Computed values

CaRuPb2O6 (space group P21/c), neutral vacant O site (site 1 of 3), 40-atom host supercell by PBEsol+DMFT → largest lasting moment of a d shell in the paramagnet 1.854 μB, largest instantaneous moment of a d shell 2.342 μB
TaVN (space group P3m1) by PBEsol+DMFT → largest lasting moment of a d shell in the paramagnet 0.185 μB, largest instantaneous moment of a d shell 1.815 μB, mass enhancement of the quasiparticles 1.234
GdCuO3 (space group R-3c) by PBEsol+DMFT → largest lasting moment of a d shell in the paramagnet 0.115 μB, largest instantaneous moment of a d shell 0.947 μB
Sr2FeNbO6 (space group P21/c), (010) surface, 11.1 Å film by PBEsol+DMFT (remark: not the ground state) → largest lasting moment of a d shell in the paramagnet 4.680 μB, largest instantaneous moment of a d shell 4.710 μB
Fe2PtAl3 (space group P4/mmm), (101) surface plane, slab thickness = 11.0 Å by PBEsol+DMFT → largest lasting moment of a d shell in the paramagnet 2.455 μB, largest instantaneous moment of a d shell 2.650 μB
A15 niobium-germanium by PBEsol+DMFT → largest lasting moment of a d shell in the paramagnet 0.165 μB, largest instantaneous moment of a d shell 1.729 μB
dicobalt boride (space group I4/mcm), substitutional Mg impurity at the Co site, sublattice concentration 1/16 by PBEsol+DMFT → largest lasting moment of a d shell in the paramagnet 0.501 μB, largest instantaneous moment of a d shell 1.505 μB
LiNbO3-type TiNiO3 by PBEsol+DMFT (remark: not the ground state) → largest lasting moment of a d shell in the paramagnet 1.847 μB, largest instantaneous moment of a d shell 1.892 μB
β-gallium oxide (space group C2/m), substitutional Ni impurity at the Ga site (6-fold site), dopant: Ni, 12.5% by PBEsol+DMFT → largest lasting moment of a d shell in the paramagnet 0.977 μB, largest instantaneous moment of a d shell 1.325 μB
Ba2CuO3 (space group Immm) by PBEsol+DMFT → largest lasting moment of a d shell in the paramagnet 0.055 μB, largest instantaneous moment of a d shell 0.688 μB
V4Co3Ru (space group Im-3m) by PBEsol+DMFT → largest lasting moment of a d shell in the paramagnet 0.896 μB, largest instantaneous moment of a d shell 1.948 μB, mass enhancement of the quasiparticles 2.286
Pd3AuSb8 (space group R-3), (0001) surface plane, slab thickness = 3.8 Å by PBEsol+DMFT → largest lasting moment of a d shell in the paramagnet 0.015 μB, largest instantaneous moment of a d shell 0.690 μB, mass enhancement of the quasiparticles 1.002